DFT results

DD-r2SCAN predicts that W on Ga's site in beta-Ga2O3 [C2/m] (on the Ga site with 6 O neighbours at a mean 2.00 Å, net spin 2 μB at charge +1 and 3 μB at charge 0) has a (+/0) level relative to the valence band maximum of 4.60 eV and a (+/0) level's depth below the conduction band minimum of 0.94 eV.

r2SCAN+rVV10+SOC predicts that free-standing 2H-WS$_{2}$ monolayer with Ru at the W site (remark: such values missed their lab check) has a (0/-) level relative to the valence band maximum of 1.71 eV, a (0/-) level's depth below the conduction band minimum of 0.01 eV and an absolute (0/-1) transition level (vacuum level = 0) of -4.02 eV.

r2SCAN with HSE06 band edges gives Hf-site W in m-HfO$_{2}$ (remark: spin-orbit coupling matters here, and is left out; less sure for a partly filled d or f shell; the host's gap may be too narrow) a (2+/+) level relative to the valence band maximum of 2.77 eV, a (2+/+) level's depth below the conduction band minimum of 2.92 eV, a (+/0) level relative to the valence band maximum of 3.33 eV and a (+/0) level's depth below the conduction band minimum of 2.36 eV.

dielectric-dependent range-separated hybrid r2SCAN gives Mo on Te's site beside a vacancy of Te across the layer in free-standing monolayer 2H-MoTe2 (remark: such values missed their lab check) a (2+/+) level relative to the valence band maximum of -0.19 eV, a (2+/+) level's depth below the conduction band minimum of 2.09 eV, an absolute (+2/+1) transition level (vacuum level = 0) of -5.59 eV, a (+/0) level relative to the valence band maximum of 0.53 eV, a (+/0) level's depth below the conduction band minimum of 1.38 eV and an absolute (+1/0) transition level (vacuum level = 0) of -4.87 eV.

HISS predicts that a vacancy of C next to a vacancy of C in 4H-SiC [P63mc] (on the quasi-cubic site of C and the quasi-cubic site of C, net spin 0 μB at charge 0 and 1 μB at charge -1) (remark: this method missed its lab check) has a (0/-) level relative to the valence band maximum of 2.73 eV and a (0/-) level's depth below the conduction band minimum of 0.95 eV.

hybrid DFT (HSE06) gives substitutional Se in C [Fd$\bar{3}$m, no. 227] (ground-state configuration in each charge state) a (+/0) level relative to the valence band maximum of 3.88 eV, a pressure dependence of the (+1/0) level above E$_{V}$, d(E$_{T}$ − E$_{V}$)/dP of 6 meV/GPa and a pressure coefficient of the depth of the (+1/0) charge transition level below the conduction band edge of 0 meV/GPa.

dielectric-dependent range-separated hybrid r2SCAN predicts that palladium adatom on a single layer of InSe in vacuum, with no substrate (remark: the defect holds the carrier little better than the perfect sheet does; such values missed their lab check) has a (+/0) level relative to the valence band maximum of 0.38 eV, a (+/0) level's depth below the conduction band minimum of 2.80 eV and an absolute (+1/0) transition level (vacuum level = 0) of -6.56 eV.

hybrid DFT (HSE06) gives Zr-site C in ZrO$_{2}$ [Pca2$_{1}$, no. 29] (remark: the carriers may be the host's own; a charge may not be stable; the host's gap may be too narrow) a (4+/2+) level relative to the valence band maximum of 0.82 eV, a (4+/2+) level's depth below the conduction band minimum of 4.71 eV, a (2+/0) level relative to the valence band maximum of 1.00 eV and a (2+/0) level's depth below the conduction band minimum of 4.53 eV.

DD-RSH-CAM predicts that Dy-site In in C-type Dy$_{2}$O$_{3}$ (8a site, CN = 6 (O), d$_{avg}$ = 2.28 Å) (remark: the host's gap may be too wide; 4f levels left out) has a (0/2-) level relative to the valence band maximum of 6.00 eV and a (0/2-) level's depth below the conduction band minimum of 0.74 eV.

r2SCAN with HSE06 band edges gives Al-site Sn in alpha-Al$_{2}$O$_{3}$ (remark: the host's gap may be too narrow; this method missed its lab check) a (+/-) level relative to the valence band maximum of 5.90 eV and a (+/-) level's depth below the conduction band minimum of 2.21 eV.

G0W0 from r2SCAN + r2SCAN relaxation energies predicts that C-site Cl in B$_{4}$C [Cm, no. 8] (2a site, CN = 4 (B), d$_{avg}$ = 1.56 Å) (remark: an unsure finite-size correction; the host's gap may be too narrow; not converged with the cell's size; not checked against measurements) has a (3+/2+) level relative to the valence band maximum of 0.64 eV.

r2SCAN+rVV10+SOC gives interstitial B inside the layer in free-standing monolayer 2H-MoSe2 (remark: such values missed their lab check) a (+/0) level relative to the valence band maximum of 0.44 eV, a (+/0) level's depth below the conduction band minimum of 1.02 eV, an absolute (+1/0) transition level (vacuum level = 0) of -5.04 eV, a (0/-) level relative to the valence band maximum of 1.06 eV, a (0/-) level's depth below the conduction band minimum of 0.41 eV and an absolute (0/-1) transition level (vacuum level = 0) of -4.42 eV.